Simulation summary

The reaction HfCp(NMe2)3 → C11H22HfN3* + H* (by C-H scission; HfCp(NMe2)3 = (cyclopentadienyl)tris(dimethylamido)hafnium) at a full inhibitor layer of 3-hexyne (bound by hexyne → C6H9* + ½ H2; 2.7 per nm²), less one molecule per cell, on bare Cu(111) (1.48 nm² cell, gas at 10 Pa) was studied in transition-state theory on r2SCAN+rVV10 (remark: not checked against measurements; an unconfirmed saddle; the inhibitors move aside, over an unknown barrier; with estimated vibrations), where its Arrhenius activation energy of the reaction from the adsorbed state (250 °C) equals 0.91 eV, its log10 of the prefactor of the reaction from the adsorbed state in s⁻¹ (250 °C) equals 12.7, its log10 of the rate constant of the reaction from the adsorbed state in s⁻¹ (250 °C) equals 4.0, its log10 of the reverse rate constant in s⁻¹ (250 °C) equals 8.6 and its log10 of the reaction probability per collision (250 °C) equals -6.6.